| Formula | Case | Functional | Remark | Isotropic ⁶⁹Ga hyperfine coupling [MHz] | Principal ⁶⁹Ga hyperfine value (smallest in size) [MHz] | Principal ⁶⁹Ga hyperfine value (middle in size) [MHz] | Principal ⁶⁹Ga hyperfine value (largest in size) [MHz] |
|---|---|---|---|---|---|---|---|
| amorphous InGaZnO4 | Ga atom (neighbours O at 1.82, 1.84, 1.85 and 1.92 Å; nearest metal In at 3.03 Å; 2.58 Å from the defect) at interstitial H (charge 0; as H on metal; nearest metals Zn at 1.8 Å, Ga at 2.5 Å, Ga at 2.6 Å, Ga at 2.8 Å and Zn at 2.9 Å) | DFT (r2SCAN) | a learned potential made the glass; the structure isn't a minimum in HSE06; this method's Ga and In couplings were 30 to 70% too small in two measured radicals; the isotropic part lacks core polarization; this form is never the stable one in HSE06 | -34.7 | -33.7 | -34.2 | -36.1 |
| amorphous GaZnO_x (Ga/Zn = 1/2) | Ga atom (neighbours O at 1.82, 1.83, 1.87 and 1.90 Å; nearest metal Zn at 3.03 Å; 4.18 Å from the defect) at interstitial H (charge 0; as H on metal; nearest metals Zn at 1.7 Å, Ga at 1.9 Å, Ga at 2.7 Å, Zn at 2.9 Å and Ga at 2.9 Å) | HSE06 on r2SCAN geometries | a learned potential made the glass; the structure isn't a minimum in HSE06; this method's Ga and In couplings were 30 to 70% too small in two measured radicals; the isotropic part lacks core polarization; this form is never the stable one in HSE06 | 18.7 | 14.9 | 15.2 | 26.0 |